Calculated properties

rhombohedral hafnium(IV) selenide (R-3m, #166) | r2SCAN+D3(BJ) | bulk modulus 34 GPa
tetragonal GdCu2Ge2 (I4/mmm, #139) | PET-OMat-S (machine-learned potential) | bulk modulus 96 GPa